| crystal | symmetry | theory | Sr 4d PDOS at EF (states/eV/Sr atom) | Zn 3d PDOS at EF (states/eV/Zn atom) | Ga 4s PDOS at EF (states/eV/Ga atom) | Ga 4p PDOS at EF (states/eV/Ga atom) | Sn 5s PDOS at EF (states/eV/Sn atom) | Sn 5p PDOS at EF (states/eV/Sn atom) |
|---|---|---|---|---|---|---|---|---|
| Sn3GaZn4Sr2 | No. 115 | r²SCAN | 0.23 | 0.010 | 0.11 | 0.37 | 0.027 | 0.33 |